scalar-relativistic r²SCAN run on isolated system of one neutral rubidium atom and one neutral ruthenium atom, lowest electronic state found, positive when Ru carries the partial positive charge finished: electric dipole moment at an internuclear distance of 0.3 Å = -2.46 D, electric dipole moment at an internuclear distance of 0.35 Å = 4.23 D, electric dipole moment at an internuclear distance of 0.4 Å = 1.84 D, electric dipole moment at an internuclear distance of 0.45 Å = 1.46 D, electric dipole moment at an internuclear distance of 0.5 Å = 1.11 D, electric dipole moment at an internuclear distance of 0.6 Å = 0.66 D
ωB97M-V without VV10//ωB97X-D3(BJ) run on gaseous InH2Ph, name: dihydrido(phenyl)indium finished: total dipole moment = 0.70 D
rev-vdW-DF2 run on gaseous Zr(C16H34N2O2)(OiPr)2 (C16H34N2O2 has SMILES CN(CCN(C)CC([O-])C(C)(C)C)CC([O-])C(C)(C)C), from the crystal with space group P-1, 2 formula units per primitive cell, hypothetical packing copied from the Ti analogue finished: total dipole moment = 3.83 D, d_avg(Zr–O) = 2.010 Å, d_avg(Zr–N) = 2.485 Å
ωB97M-V without VV10//ωB97X-D3(BJ) run on gaseous P(SH), name: (sulfanyl)phosphorus (remark: a ground state's spin is unsure) finished: total dipole moment = 0.85 D
scalar-relativistic r²SCAN run on isolated system of one neutral neon atom and one neutral sodium atom, lowest electronic state found, positive when Na carries the partial positive charge finished: electric dipole moment at an internuclear distance of 0.35 Å = -0.62 D, electric dipole moment at an internuclear distance of 0.4 Å = -0.82 D, electric dipole moment at an internuclear distance of 0.45 Å = -0.94 D, electric dipole moment at an internuclear distance of 0.5 Å = -1.01 D, electric dipole moment at an internuclear distance of 0.6 Å = -1.60 D, electric dipole moment at an internuclear distance of 0.7 Å = -1.72 D
scalar-relativistic r²SCAN run on isolated system of one neutral chromium atom and one neutral hafnium atom, lowest electronic state found, positive when Hf carries the partial positive charge finished: electric dipole moment at an internuclear distance of 0.3 Å = -0.45 D, electric dipole moment at an internuclear distance of 0.35 Å = 1.62 D, electric dipole moment at an internuclear distance of 0.4 Å = 1.36 D, electric dipole moment at an internuclear distance of 0.45 Å = -1.92 D, electric dipole moment at an internuclear distance of 0.5 Å = -3.64 D, electric dipole moment at an internuclear distance of 0.6 Å = -4.17 D
PBE0-D3(BJ) run on gaseous WOCl4 finished: permanent electric dipole moment = 0.58 D, energy of the highest occupied molecular orbital (HOMO) = -8.94 eV, calculated HOMO-LUMO gap = 4.01 eV, ZPE = 23.2 kJ/mol, standard molar entropy at 298 K = 383 J/(mol K)
ωB97M-V without VV10//ωB97X-D3(BJ) run on gaseous Hf(NMe2)2(OEt), name: bis(dimethylamido)(ethoxo)hafnium finished: total dipole moment = 0.40 D
ωB97M-V without VV10//ωB97X-D3(BJ) run on gaseous ZnMe(NCO), name: (isocyanato)(methyl)zinc finished: total dipole moment = 4.04 D
PBE0-D3(BJ) run on gaseous Hf(OMe)3(OSiMe3) finished: total dipole moment = 0.84 D, HOMO eigenvalue = -7.61 eV, calculated HOMO–LUMO gap = 7.25 eV, zero-point vibrational energy = 626.7 kJ/mol, standard molar entropy at 298 K = 657 J/(mol K), harmonic wavenumber of the most intense infrared absorption = 1228 cm^-1
scalar-relativistic r²SCAN run on isolated system of one neutral boron atom and one neutral krypton atom, lowest electronic state found, positive when Kr carries the partial positive charge finished: electric dipole moment at an internuclear distance of 0.125 Å = 0.44 D, electric dipole moment at an internuclear distance of 0.15 Å = 0.26 D, electric dipole moment at an internuclear distance of 0.2 Å = 0.06 D, electric dipole moment at an internuclear distance of 0.25 Å = 0.06 D, electric dipole moment at an internuclear distance of 0.3 Å = -0.24 D, electric dipole moment at an internuclear distance of 0.35 Å = -1.18 D
ωB97M-V without VV10//ωB97X-D3(BJ) run on gaseous Li(O2CH), name: (formato)lithium finished: total dipole moment = 3.88 D
ωB97X-D3(BJ) run on gaseous IrH(SiH3)(acac)(CO)2, acac: acetylacetonate finished: permanent dipole moment = 3.62 D
rev-vdW-DF2 run on gaseous CuC3H5O2, the monomer of Cu4(C3H5O2)4 (C3H5O2 has SMILES CCC(=O)[O-]), from the crystal with space group P-1, 2 formula units per primitive cell, an ordered model of a disordered crystal (remark: the crystal's bond lengths may be wrong, to judge by measurements) finished: total dipole moment = 1.25 D
ωB97M-V without VV10//ωB97X-D3(BJ) run on gaseous GeMe2(vinyl), name: dimethyl(vinyl)germanium finished: total dipole moment = 0.52 D
scalar-relativistic r²SCAN run on isolated system of one neutral manganese atom and one neutral bromine atom, lowest electronic state found, positive when Br carries the partial positive charge finished: electric dipole moment at an internuclear distance of 2 Å = -0.50 D
rev-vdW-DF2 run on gaseous Zn(C8H14NO2)2 (C8H14NO2 has SMILES CCCN=C(C)C=C([O-])OC), from the crystal with space group P-1, 2 formula units per primitive cell finished: total dipole moment = 1.68 D, lowest harmonic frequency = 18 cm^-1, d_avg(Zn–O) = 1.987 Å, d_avg(Zn–N) = 1.964 Å
rev-vdW-DF2 run on gaseous MgC16H34N4, the monomer of Mg2(iPr-amd)4, from the crystal with space group C2/c, 2 formula units per primitive cell finished: total dipole moment = 0.07 D
ωB97M-V without VV10//ωB97X-D3(BJ) run on gaseous MgH(NMe2), name: (dimethylamido)hydridomagnesium finished: total dipole moment = 0.23 D
scalar-relativistic r²SCAN run on an isolated pair of neutral Mn and Pt atoms, lowest electronic state found, positive if the Pt end is positive finished: electric dipole moment at an internuclear distance of 0.3 Å = -1.18 D, electric dipole moment at an internuclear distance of 0.35 Å = -0.32 D, electric dipole moment at an internuclear distance of 0.4 Å = 1.20 D, electric dipole moment at an internuclear distance of 0.45 Å = 1.91 D, electric dipole moment at an internuclear distance of 0.5 Å = 2.70 D, electric dipole moment at an internuclear distance of 0.6 Å = -0.55 D
ωB97M-V without VV10//ωB97X-D3(BJ) run on gaseous GaCl2(SMe), name: dichloro(methanethiolato)gallium finished: total dipole moment = 2.40 D
PBE0-D3(BJ) run on gaseous AsH2(OH) finished: total dipole moment = 1.63 D, HOMO eigenvalue = -7.93 eV, calculated HOMO–LUMO gap = 7.05 eV, zero-point vibrational energy = 76.5 kJ/mol, standard molar entropy at 298 K = 263 J/(mol K), harmonic wavenumber of the most intense infrared absorption = 2137 cm^-1
ωB97M-V without VV10//ωB97X-D3(BJ) run on gaseous GeCl2I2, name: dichlorodiiodogermane finished: total dipole moment = 1.05 D
scalar-relativistic r²SCAN run on isolated system of one neutral zirconium atom and one neutral technetium atom, lowest electronic state found, positive when Tc carries the partial positive charge finished: electric dipole moment at an internuclear distance of 0.3 Å = 1.24 D, electric dipole moment at an internuclear distance of 0.35 Å = 1.74 D, electric dipole moment at an internuclear distance of 0.4 Å = -2.66 D, electric dipole moment at an internuclear distance of 0.45 Å = -0.16 D, electric dipole moment at an internuclear distance of 0.5 Å = -0.03 D, electric dipole moment at an internuclear distance of 0.6 Å = -1.95 D
rev-vdW-DF2 run on gaseous In2(C7H8NO)2(Me)4 (C7H8NO has SMILES CC([O-])c1ccccn1), from the crystal with space group P2/c, 2 formula units per primitive cell, hypothetical packing copied from the Ga analogue finished: total dipole moment = 1.49 D, d_avg(In–N) = 2.493 Å, d_avg(In–O) = 2.234 Å, d_avg(In–C) = 2.175 Å
ωB97M-V without VV10//ωB97X-D3(BJ) run on gaseous CoF(OH), name: fluoro(hydroxo)cobalt finished: total dipole moment = 2.23 D
PBE0-D3(BJ) run on gaseous WHCl5 finished: total dipole moment = 0.79 D, HOMO eigenvalue = -8.56 eV, calculated HOMO–LUMO gap = 3.87 eV, zero-point vibrational energy = 40.6 kJ/mol, standard molar entropy at 298 K = 416 J/(mol K), harmonic wavenumber of the most intense infrared absorption = 384 cm^-1
ωB97M-V without VV10//ωB97X-D3(BJ) run on gaseous CClBrI2, name: bromochlorodiiodomethane finished: total dipole moment = 0.46 D
rev-vdW-DF2 run on gaseous Zn(C4H11NO)(acac)2 (C4H11NO has SMILES CN(C)CCO), from the crystal with space group P-1, 2 formula units per primitive cell finished: total dipole moment = 2.19 D, d_avg(Zn–O) = 2.152 Å, d_avg(Zn–N) = 2.202 Å
ωB97M-V without VV10//ωB97X-D3(BJ) run on gaseous Nb(NtBu)Cl2, name: (tert-butylimido)dichloroniobium finished: total dipole moment = 2.43 D
PBE0-D3(BJ) run on gaseous Fe(vtms)(CO)4, vtms: vinyltrimethylsilane finished: total dipole moment = 1.68 D, HOMO eigenvalue = -6.78 eV, calculated HOMO–LUMO gap = 5.67 eV, zero-point vibrational energy = 501.6 kJ/mol, standard molar entropy at 298 K = 590 J/(mol K), harmonic wavenumber of the most intense infrared absorption = 2115 cm^-1
ωB97M-V without VV10//ωB97X-D3(BJ) run on gaseous SnF3Cl, name: chlorotrifluorotin finished: total dipole moment = 1.56 D